Crystal, Symmetry, Functional, Remark, Relative energy vs. P21 ordering [meV per atom]
Al2PtCo, P1, HISS, doubtful: it includes the strain energy of another functional's geometry, 31.14